DFT results

[SCAN+rVV10] Sc2Se3 (P-3m1, No. 164), nanosheet, 2 layers: cleavage energy = 0.21 J/m²
[r2SCAN+D3(BJ)] TaSiTe (P4/nmm, No. 129), nanosheet, 1 layer: cleavage energy = 0.55 J/m²
[LDA] In2SSe2 (C2/m, No. 12), nanosheet, 2 layers: cleavage energy = 0.16 J/m²
[PBEsol+D3] AsSeCl (C2/m, No. 12), nanosheet, 2 layers: cleavage energy = 0.39 J/m²
[rVV10] NiSe (R-3m, No. 166), nanosheet, 4 layers: cleavage energy = 0.60 J/m²
[r2SCAN+D3(BJ)] NbSn2S6 (C2/m, No. 12), nanosheet, 2 layers: cleavage energy = 0.33 J/m²
[r2SCAN+D3(BJ)] Cu2MoBr6 (R-3, No. 148), nanosheet, 1 layer: cleavage energy = 0.29 J/m²
[r2SCAN+D3(BJ)] Hf2PtSe4Te2 (Cm, No. 8), nanosheet, 1 layer: cleavage energy = 0.36 J/m²
[r2SCAN+D3(BJ)] HfSbTe4 (C2/m), sheet, 1 layer: cleavage energy = 0.33 J/m²
[rVV10] NbWS2Te2 (Cm), sheet, 2 layers: cleavage energy = 0.53 J/m²
[r2SCAN+D3(BJ)-ATM] MoReS4 (Pm, No. 6), nanosheet, 2 layers: cleavage energy = 0.33 J/m²
[r2SCAN+D3(BJ)] Ta2Te3 (P21/m), sheet, 2 layers: cleavage energy = 0.49 J/m²
[rVV10] CdAt2 (R-3m, No. 166), nanosheet, 4 layers: cleavage energy = 0.32 J/m²
[PET-OMat-S+D3(BJ) (machine-learned potential)] ordered AuBr0.5I0.5 (P42cm, No. 101), nanosheet, 2 layers: cleavage energy = 0.34 J/m²
[rev-vdW-DF2] Tl4ZrSe4 (C2/m, No. 12), nanosheet, 2 layers: cleavage energy = 0.41 J/m²
[PET-OMat-S+D3(BJ) (machine-learned potential)] W4MoS7Se3 (Cm, No. 8), nanosheet, 1 layer: cleavage energy = 0.51 J/m²
[r2SCAN+D3(BJ)] kaolinite (H4Al2Si2O9), nanosheet, 1 layer: cleavage energy = 0.56 J/m²
[rVV10] GaS (C2/m, No. 12), nanosheet, 1 layer: cleavage energy = 0.33 J/m²
[vdW-DF-C09] TaVMo2O11 (R3m), sheet, 2 layers: cleavage energy = 0.73 J/m²
[r2SCAN+D3(BJ)] Ga2S3 (Cmc21, No. 36), nanosheet, 1 layer: cleavage energy = 0.31 J/m²
[r2SCAN+D4] Bi2Te3 (R3m, No. 160), nanosheet, 2 layers: cleavage energy = 0.25 J/m²
[r2SCAN+D3(BJ)] HfTeSe4 (C2/m, No. 12), nanosheet, 2 layers: cleavage energy = 0.33 J/m²
[rVV10] HfTaTi2Se8 (Cm), sheet, 1 layer: cleavage energy = 0.43 J/m²
[PET-OMAD-S+D3(BJ) (machine-learned potential)] SnS2 (R-3m, No. 166), nanosheet, 3 layers: cleavage energy = 0.53 J/m²